LAK on r2SCAN geometries predicts that hexagonal ZnO (P63mc) with Zr substituting for 2.78% of the Zn atoms (1.2×10²¹ cm⁻³) (periodic dopants in the neutral charge state, lattice vectors of the r2SCAN-relaxed undoped host, spin-orbit effects omitted) (remark: not checked against measurements) has a mean energy of the Zr d level in the conduction band (above the valence band edge) of 4.24 eV, a bottom of the Zr d level in the conduction band (above the valence band edge) of 4.18 eV, a top of the Zr d level in the conduction band (above the valence band edge) of 4.35 eV, a filling of the Zr d level in the conduction band of 0.0 % and a share on Zr of the Zr d level in the conduction band of 66 %.

r2SCAN-D4//PBE0-D3(BJ) gives the gas-phase reaction ZnCl(NiPr2) → ZnHCl + iPrN=CMe2 (remark: not checked against measurements) a reaction enthalpy at 298 K of 82.6 kJ/mol.

rev-vdW-DF2 predicts that cyclo[CH2CH2CH2CHCH] adsorbed on Ni/Si-terminated NiSi(010) (axes b < a < c) has a shortest bond from adsorbate C to surface Si of 1.93 Å and a longest C-C bond length within the adsorbate of 1.56 Å.

rev-vdW-DF2//r2SCAN+rVV10 predicts that the reaction [C2H5O]* + HfCl4 → Cl* + [C2H5O]HfCl3 at a full inhibitor layer of ethanol (bound by EtOH + OH* → C2H5O* + H2O; 5.4 per nm²) on amorphous Al2O3 with 7.2 OH per 100 Å² of surface (1.11 nm² supercell) (remark: not checked against measurements; from a constrained structure, not a true saddle; one patch of a glass that a learned potential made; the slab has a lower form) has a transition-state energy (relative to the separated reactants) of -0.24 eV and an activation barrier (from the adsorbed state) of 0.44 eV.

HSE06 predicts that a Si atom (bonded to 3 Si at 2.22 to 2.30 Å; 0.0 Å from the defect's centre; 2.6 Å into the Si from the interface) at a Si dangling bond (backed by three Si, a centre of the Pb family) (charge +1; 2.6 Å into the Si from the interface) in a stack of SiO2-covered Si(110) (model #2) (remark: one small model of the interface) has an intrinsic-atomic-orbital (IAO) charge of Si (ground state) of 0.23 e.

PBE0-D3(BJ)//ωB97X-D3(BJ) gives the gas-phase dissociation PMe2(OtBu) → PMe2 + OtBu (remark: not checked against measurements) a bond dissociation energy at 0 K of 3.46 eV.

ωB97X-D3(BJ) predicts that gaseous SnH2(py)⁻ (doublet, anion of: dihydrido(pyridine)tin) has a zero-point energy of 2.691 eV.

rev-vdW-DF2 with HSE06 band edges gives titanium in an interstitial position (Ti(i)) in wurtzite InN in P63mc, no. 186 (each chemical potential set to the energy per atom of the pure element) (remark: an unsure finite-size correction; a lower state may be missing; not checked against measurements) a formation energy with Fermi level in mid gap of -2.17 eV and a most stable charge with Fermi level in mid gap of 4 e.

LDA gives wz-GaN with a cation-site Lu concentration of 33.3% (unstressed single-domain crystal, disorder represented by a single Ga32Lu16N48 quasirandom cell) (remark: the same calculation in r2SCAN+rVV10 missed its lab check) a piezoelectric constant d33 of 14.6 pm/V, a piezoelectric constant d31 of -6.0 pm/V, a piezoelectric constant d15 of -4.3 pm/V and a piezoelectric constant d33,f of a clamped film (along c) of 7.92 pm/V.

r2SCAN+rVV10 gives SiH2I2 on substrate-free monolayer h-BN (adsorbed without dissociation, 0.74/nm²) a deformation energy of the surface of 0.00 eV, a deformation energy of the adsorbate of 0.00 eV, an interaction energy of the deformed adsorbate and surface of -0.39 eV, a nonlocal dispersion term of the adsorption energy of -0.27 eV, a zero-point energy change on adsorption of 0.01 eV and a highest harmonic wavenumber of the adsorbate of 2261 cm-1.

r2SCAN predicts that an In atom (bonded to 5 O; 3.10 Å from the defect) at interstitial H (charge -1; as a hydroxyl; nearest metals Ga at 2.3 Å, Zn at 2.4 Å, Zn at 2.5 Å, Zn at 2.5 Å and In at 3.1 Å) in amorphous In-Ga-Zn oxide (In:Ga:Zn = 1:1:2) (remark: not checked against measurements; a learned potential made the glass; it may ionize in a larger cell; metals trap two of the electrons, and in HSE06 such forms are almost never as stable as charge +1; without the cell's charged background, about 0.2 eV higher per unit of positive charge; with the core hole its sign may differ) has an initial-state In 1s binding-energy shift (relative to its element's mean in the defect-free film) of 0.19 eV and an initial-state In 1s binding-energy shift (relative to the same atom without the defect) of 0.07 eV.

RPBE gives diffusion of the Ru vacancy along the Σ9 (221)[1-10] symmetric tilt grain boundary in CsCl-type RuAl (remark: not checked against measurements) a migration barrier (along [1-10]) of 1.58 eV, a migration barrier (along [11-4]) of 2.53 eV, a migration barrier in the easiest direction minus the bulk's of -0.38 eV and a migration barrier in the easiest direction minus the bulk's, plus the segregation energy of -1.14 eV.

harmonic transition-state theory on optB88-vdW//rev-vdW-DF2 predicts that the reaction Cu(CH3N(CH3)CH2C(CH3)O)* → Cu* + CH3N(CH3)CH2C(CH3)O* on Cu(111) (remark: the same calculation in rev-vdW-DF2 missed its lab check on barriers; DFT didn't follow the whole path) has a log10 of the forward rate constant in s⁻¹ (200 °C) of 5.8, a log10 of the forward rate constant in s⁻¹ (300 °C) of 7.1, a log10 of the forward rate constant in s⁻¹ (400 °C) of 8.0 and a log10 of the backward rate constant in s⁻¹ (300 °C, per site at unit coverages) of 12.3.

ωB97M-V//ωB97X-D3(BJ) gives the gas-phase dissociative electron attachment e⁻ + GeMe3Et → GeMe3 + C2H5⁻ (remark: not checked against measurements) a thermochemical threshold energy at 0 K of 3.51 eV.

PBE0-D3(BJ)//ωB97X-D3(BJ) predicts that the gas-phase ion-pair formation e⁻ + MoO2ClI → MoO2I⁺ + Cl⁻ + e⁻ (remark: not checked against measurements) has a thermochemical threshold energy at 0 K of 9.68 eV.

r2SCAN gives TaN in Fm-3m, no. 225 ([111] tensile deformation with full transverse and shear relaxation) (remark: in r2SCAN the structure is unstable, or nearly so, even before it's strained) a transverse strain (along [1-10], at 45% tensile strain) of -8.4 %, a transverse strain (along [1-10], at 47.5% tensile strain) of -8.5 %, a transverse strain (along [1-10], at 50% tensile strain) of -8.6 %, a transverse strain (along [1-10], at 52.5% tensile strain) of -8.7 %, a transverse strain (along [1-10], at 55% tensile strain) of -8.7 % and a transverse strain (along [1-10], at 57.5% tensile strain) of -8.8 %.

ωB97X-D3(BJ) gives gaseous TiMeF⁻ (doublet, anion of: fluoro(methyl)titanium) a Ti-C distance of 2.150 Å, a Ti-F distance of 1.851 Å and a C-Ti-F angle of 132 degrees.

ωB97M-V//ωB97X-D3(BJ) gives the gas-phase dissociation CoCp(OH2)⁺ → Co(OH2)⁺ + Cp (remark: not checked against measurements; an electronic state is unsure) a dissociation energy at 0 K of 3.56 eV.

DD-RSH-CAM predicts that ruthenium in an interstitial position (Ru(i)) in fluorite CeO2 (remark: a lower state may be missing; this method missed its lab check on levels) has an emission width at 300 K (hole capture at charge +2) of 0.57 eV.

r2SCAN-D4//ωB97X-D3(BJ) predicts that the gas-phase dissociative ionization e⁻ + c-C4F6 → C4F5⁺ (SMILES F[C]1C(F)=C(F)C1(F)F) + F + 2 e⁻ (parent molecule: hexafluorocyclobutene) has a thermochemical threshold energy at 0 K of 12.89 eV.

transition-state theory on r2SCAN+rVV10 gives the reaction Mo(NtBu)2(NMe2)2 → Mo(NtBu)2(NMe2)* + NMe2* (Mo(NtBu)2(NMe2)2 = bis(tert-butylimido)bis(dimethylamido)molybdenum) on bare TiN(100) (1.78 nm² cell, gas at 10 Pa) (remark: this method missed its lab check on sticking probabilities; the product can fall back, so it assumes a further step that takes 1 s) a log10 of the net rate per site in s⁻¹, ignoring competing reactions (150 °C) of -2.1, a log10 of the net rate per site in s⁻¹, ignoring competing reactions (250 °C) of 0.3, a log10 of the net rate per site in s⁻¹, ignoring competing reactions (350 °C) of 0.6 and a log10 of the net rate per site in s⁻¹, ignoring competing reactions (450 °C) of 0.8.

HSE06 predicts that ruthenium incorporated on the hafnium sublattice (RuHf) in ferroelectric orthorhombic HfO2 has a zero phonon line (electron capture at charge 0) of 3.36 eV, a relaxation energy (electron capture at charge 0) of 1.00 eV, a mean phonon energy (electron capture at charge 0) of 72 meV, a lower bound on the Huang Rhys factor (electron capture at charge 0) of 13.9, a classical barrier to nonradiative capture (electron capture at charge 0) of 1.38 eV and an emission peak if radiative (electron capture at charge 0) of 2.36 eV.

r2SCAN gives an O atom (bonded to 3 Ga; 3.10 Å from the defect) at an O vacancy holding two H (charge +2; as one H on metal and a hydroxyl; the missing O was bonded to 4 Ga; nearest metals Ga at 1.8 Å, Ga at 2.1 Å, Ga at 2.2 Å, Ga at 2.4 Å and Ga at 3.3 Å) in non-crystalline Ga2O3 (remark: not checked against measurements; a learned potential made the glass; without the cell's charged background, about 0.2 eV higher per unit of positive charge; with the core hole its sign may differ) an initial-state O 1s binding-energy shift (relative to its element's mean in the defect-free film) of 0.35 eV and an initial-state O 1s binding-energy shift (relative to the same atom without the defect) of 0.10 eV.

r2SCAN ΔSCF on HSE06 geometries gives an N atom (bonded to 3 Si at 1.75 to 1.79 Å; 4.7 Å into the amorphous Si3N4 from the interface) in a stack of Si3N4/GaN(1-100) (remark: atoms' shifts narrowly missed their lab check; one small model of the interface; includes this model's interface dipole) a core-level N 1s binding-energy shift (relative to the mean line inside the GaN) of -0.11 eV.